We ran ωB97X-D3(BJ) on gaseous RhH2(SiH3)(CO)3 and found that its dipole moment is 2.21 D.
We ran ωB97M(2)//PBE0-D3(BJ) on the gas-phase reaction Cu(nacnac)(NMe3) → Cu(nacnac) + NMe3 (nacnac: N,N'-dimethyl-2,4-pentanediiminato) (remark: this method missed its lab check) and found that its bond dissociation enthalpy at 298 K is 85.5 kJ/mol.
When dissociative electron attachment to gas-phase TiHCl yielding H⁻ and TiCl is calculated with ωB97M-V//ωB97X-D3(BJ) (remark: not checked against measurements), the thermochemical threshold energy at 0 K is 2.08 eV.
We ran r2SCAN+rVV10 on wurtzite AlN with La on 4.17% of the cation sites (stress-free, one quasi-random Al46La2N48 cell) and found that its longitudinal sound speed along c at open circuit is 10.44 km/s.
We ran PBE0-D3(BJ)/SMD//B3LYP-D4 with no outer waters on the aqueous conversion of [InCl4(H2O)2]⁻ (distorted octahedral, singlet) to [InCl4(H2O)]⁻ (trigonal bipyramidal, singlet) (balanced by liquid water) (remark: not checked against measurements) and found that its standard Gibbs energy change at 25 °C is -8.9 kJ/mol.
We ran r2SCAN+rVV10//rev-vdW-DF2 on the surface reaction MoNF(ads) + H(ads) → MoN(ads) + HF(ads) on Mo/N-terminated β-Mo2N(001) (remark: the same calculation in rev-vdW-DF2 missed its lab check; the saddle is only one stage's, and another may be higher; DFT didn't follow the whole path) and found that its activation barrier from the separately adsorbed reactants is 2.31 eV.
We ran B2GP-PLYP-D3(BJ)//ωB97X-D3(BJ) on gaseous WCl3 (name: tungsten trichloride) (remark: not checked against measurements) and found that its vertical ionization energy is 8.34 eV, its vertical electron affinity is 1.53 eV, its adiabatic electron affinity is 1.74 eV and its anion vertical detachment energy is 2.52 eV.
When (N2)_i in amorphous In–Ga–Zn–O (In:Ga:Zn = 4:2:3) (at a site beside a void where it rests at charge 0 as an N2 molecule, with N bonded to no metal, and N bonded to no metal, Fermi level at the conduction band minimum, against N2 gas) is calculated with HISS (remark: a learned potential made the glass; not checked against measurements; without dispersion; one site in one model), the formation energy (charge 0) is 1.77 eV.
When the silylation channel of the gas-phase SiH3N(CH3)2 + SiHCl3 reaction leading to SiH3SiCl3 + HN(CH3)2 is calculated with CCSD(T)//ωB97X-D3(BJ) (remark: not checked against measurements), the reaction enthalpy at 298 K is 48.4 kJ/mol.
When the gas-phase dissociative ionization e⁻ + MoO2FCl → MoO2Cl⁺ + F + 2 e⁻ is calculated with PBE0-D3(BJ)//ωB97X-D3(BJ) (remark: not checked against measurements), the thermochemical threshold energy at 0 K is 14.82 eV.
We ran r2SCAN+rVV10 on rock-salt ZnO doped with 8.33 at.% Be (cation basis) (stress-free, one quasi-random Zn44Be4O48 cell) and found that its volume per cation site is 19.13 Å³.
When Si3N4 (P6_3/m, hexagonal) (β-Si3N4-type structure, in shear on (10-10) along [-12-10], other stresses relaxed) is calculated with HSE06 on r2SCAN geometries (remark: on a coarse k-mesh that may miss the band edges), the band gap (at r2SCAN's highest stress) is 3.49 eV.
We ran r2SCAN-D4//PBE0-D3(BJ) on the gas-phase reaction Te(OtBu)2 + NH3 → Te(NH2)(OtBu) + tBuOH (remark: not checked against measurements; the barrier from the reactants' complex may be much higher) and found that its activation enthalpy at 298 K (one step, from separated reactants) is 74.9 kJ/mol.
When CrB-type YSi (axes c < a < b) is calculated with RPBE + Boltzmann transport with electron-phonon scattering (remark: the same calculation in r2SCAN missed its lab check), the phonon-limited resistivity at 295 K (along a) is 73.7 μΩ cm, the phonon-limited resistivity at 295 K (along b) is 38.9 μΩ cm, the phonon-limited resistivity at 295 K (along c) is 12.2 μΩ cm, the phonon-limited resistivity at 295 K (from the conductivity's mean over directions) is 24.7 μΩ cm and the electron mean free path at 295 K, as ρλ over the phonon-limited resistivity is 7.68 nm.
We ran rev-vdW-DF2 on a parallel bilayer of BN in Ab Ab stacking (under a vertical pressure of 8 GPa, sites lettered from the bottom, anions in capitals) (remark: not checked against measurements; sensitive to the choice of valence shells) and found that its energy (enthalpy) relative to Ab Bc stacking is 93.86 meV per unit cell and its interlayer spacing between the facing atomic planes is 3.135 Å.
When Al(acac)(CH3)* → Al(CH3)* + acac* on the Al/Rh-terminated RhAl(110) surface (acac: acetylacetonate) is calculated with r2SCAN+rVV10//rev-vdW-DF2 (remark: the same calculation in rev-vdW-DF2 missed its lab check), the activation barrier from the adsorbed reactant is 1.72 eV.
When an O vacancy (charge +1; the missing O was bonded to 1 In, 1 Ga and 1 Zn; nearest metals In at 1.9 Å, Zn at 2.1 Å, Ga at 2.3 Å, In at 3.0 Å and In at 3.4 Å) in glassy InGaZnO4 is calculated with r2SCAN meta-GGA (remark: not checked against measurements; a learned potential made the glass; it may ionize in a larger cell; this form is never the stable one in HSE06), the standard deviation of the whole ESR pattern from In, Ga and H hyperfine splittings is 352.9 mT, the standard deviation of the whole ESR pattern from In, Ga and H hyperfine splittings (without the nucleus that adds most) is 25.6 mT and the participation ratio of the spin (as a share of a cell of about 170 atoms) is 0.063.
We ran HSE06 hybrid DFT on a vacancy on the O sublattice neighboring a B-on-Mg substitution (V_O–B_Mg) in periclase (MgO) (in its lowest form at each charge) (remark: the supercell may bias an open shell's anisotropy; not checked against measurements) and found that its slope of the formation energy with tensile biaxial strain in the (001) plane (charge +2, Fermi level at the valence band top, minimum over orientations) is -118 meV/%, its slope of the formation energy with tensile biaxial strain in the (001) plane (charge +2, Fermi level at the valence band top, maximum over orientations) is -67 meV/%, its slope of the formation energy with tensile strain under uniaxial stress along [110] (charge +2, Fermi level at the valence band top, minimum over orientations) is -78 meV/% and its slope of the formation energy with tensile strain under uniaxial stress along [110] (charge +2, Fermi level at the valence band top, maximum over orientations) is -12 meV/%.
We ran LDA on r2SCAN+rVV10 geometries on a shorted capacitor of wurtzite Al0.67Sc0.33N (0001) between Nb-ended NbN(111) electrodes (8 cation planes thick, ordered alloy with zigzag chains of the rarer cation, rock-salt NbN strained to fit the film, abrupt single-domain model) (remark: the same calculation in r2SCAN+rVV10 missed its lab check; the electrode is strained by up to 5.0%; a band edge may be pinned at the Fermi level; includes any change in the interface's bonding) and found that its change in the electron barrier on polarization switching (pointing away from the electrode minus toward it) is 0.58 eV.
We ran B2GP-PLYP-D3(BJ)//ωB97X-D3(BJ) on dissociative electron attachment to gas-phase RhH(CO) yielding H⁻ and Rh(CO) (remark: not checked against measurements) and found that its thermochemical threshold energy at 0 K is 2.22 eV.
We ran scalar-relativistic r2SCAN on a pair of neutral Ag and Bi atoms in vacuum (lowest electronic state found, spin-unrestricted) and found that its expectation value of S² (1.5 Å apart) is 2.01, its expectation value of S² (1.6 Å apart) is 2.01, its expectation value of S² (1.8 Å apart) is 2.01, its expectation value of S² (2 Å apart) is 2.01, its expectation value of S² (2.2 Å apart) is 2.01 and its expectation value of S² (2.4 Å apart) is 2.01.
We ran r2SCAN meta-GGA on Al-doped polar orthorhombic Hf0.5Zr0.5O2 (Pca2₁) with Al on 6.25% of cation sites and charge-compensating vacancies on 1.56% of O sites ((001) film at -1% biaxial strain, one quasi-random Hf15Zr15Al2O63 cell, single domain, axis 1 the long one and 3 along the polarization as counted from fluorite) (remark: not checked against measurements) and found that its piezoelectric constant d33,f of a clamped film (along its normal) is -2.66 pm/V.
We ran harmonic free energies on rev-vdW-DF2 on NH3/Ru(10-11) (0.93 nm² cell) (remark: rough, and ignores reactions) and found that its equilibrium coverage (200 °C, under 10 Pa of NH3) is 1.1 per nm², its equilibrium coverage (300 °C, under 10 Pa of NH3) is 0.0 per nm² and its equilibrium coverage (400 °C, under 10 Pa of NH3) is 0.0 per nm².
We ran LAK ΔSCF on r2SCAN geometries on an O atom (neighbours Ga at 1.85 Å (which has 5 O), In at 2.08 Å (6 O), In at 2.13 Å (6 O)) in amorphous 2:1:1 indium-gallium-zinc oxide (defect-free, quenched sample 2) (remark: not checked against measurements; a learned potential made the glass) and found that its core-level O 1s binding-energy shift (relative to its element's mean in the defect-free film) is -0.77 eV.
We ran r2SCAN-D4/SMD//B3LYP-D4 on the aqueous oxidation of the Si-Si bond of Si(OH)3-SiH3 (a cluster model of silicon) by H2O2 (2 further explicit waters, etchant at 1 mol/L, multistep oxidation) (remark: this method missed its lab check) and found that its Gibbs energy of the reactant complex relative to the separated reactants (25 °C) is 13.6 kJ/mol, its Gibbs energy of the first intermediate relative to the separated reactants (adduct, 25 °C) is 62.4 kJ/mol, its Gibbs energy of the second intermediate relative to the separated reactants (adduct, 25 °C) is 47.5 kJ/mol, its Gibbs energy of the third transition state relative to the separated reactants (Si-O forms, Si-Si breaks, O-O breaks and H transfer, 25 °C) is 46.3 kJ/mol and its Gibbs energy of the product complex relative to the separated reactants (25 °C) is -532.0 kJ/mol.
When the recoil ejection of OH from the surface of hydroxylated monoclinic HfO2(-111), with 2.3 terminal OH and 2.3 bridging OH per nm² (kick along the outward normal to the group OH as a whole, which has 1 O-Hf bond to the surface and whose O lies 0.57 Å below the highest atom, 1.31 nm² cell at 0 K, one trajectory after a recoil of 6.542 eV) is calculated with r2SCAN molecular dynamics, the force pulling the OH back (at 67.34 fs) is 0.32 eV/Å.
We ran HSE06 on r2SCAN geometries on an In atom (bonded to 6 O at 2.19 to 2.42 Å) in amorphous 5:1:6 indium-gallium-zinc oxide (defect-free, quenched sample 3) (remark: such values missed their lab check, which had only other elements; a learned potential made the glass) and found that its quadrupole coupling C_Q of ¹¹⁵In is 114 MHz.
We ran HSE06 hybrid DFT on a Sb-on-Al substitution (Sb_Al) in alpha-Al2O3 (R-3c, rhombohedral) (charge -3, spin 1/2, about C1 symmetry, nucleus: O with 3 Al at 1.80 to 1.86 Å and 1 Sb at 2.12 Å, 2.12 Å from the atom with the most spin) (remark: this charge is never the stable one) and found that its principal ¹⁷O hyperfine value (smallest in size) is -51.8 MHz, its principal ¹⁷O hyperfine value (middle in size) is -52.6 MHz, its principal ¹⁷O hyperfine value (largest in size) is -84.6 MHz and its core-polarization part of the isotropic ¹⁷O hyperfine coupling is 7.31 MHz.
When one H2O molecule in 7 at.% F-doped silica glass (SiOF) modeled as Si36F8O68 (at one cell's bottleneck, in a ring of 10 Si and 10 O atoms, centred 2.37 Å from the nearest atom of the undisturbed glass, closest contact H to F 1.80 Å, at the transition state) is calculated with r2SCAN+rVV10 (remark: the glass is a bond-switching model), the harmonic wavenumber of the guest with the glass held still (highest mode) is 3870 cm-1, the harmonic wavenumber of the guest with the glass held still (2nd highest mode) is 3780 cm-1, the harmonic wavenumber of the guest with the glass held still (3rd highest mode) is 1620 cm-1, the harmonic wavenumber of the guest with the glass held still (4th highest mode) is 330 cm-1, the harmonic wavenumber of the guest with the glass held still (5th highest mode) is 300 cm-1 and the harmonic wavenumber of the guest with the glass held still (6th highest mode) is 220 cm-1.
We ran PBE0-D3(BJ)//ωB97X-D3(BJ) on the gas-phase electron-impact dissociative ionization CaBr + e⁻ → Ca⁺ + Br + 2e⁻ (remark: not checked against measurements) and found that its thermochemical threshold energy at 0 K is 9.71 eV.
We ran r2SCAN-D4//ωB97X-D3(BJ) on the gas-phase EI fragmentation pathway RuF2(CO)4 + e⁻ → RuF(CO)4 + F⁺ + 2e⁻ (remark: not checked against measurements) and found that its thermochemical threshold energy at 0 K is 21.47 eV.
When a single Rh adatom on bare GaN(10-10) is calculated with DFT (PBEsol) (remark: the same calculation in r2SCAN+rVV10 missed its lab check on barriers), the hopping diffusion barrier in the easiest direction is 0.370 eV and the hopping diffusion barrier in the second easiest direction is 1.172 eV.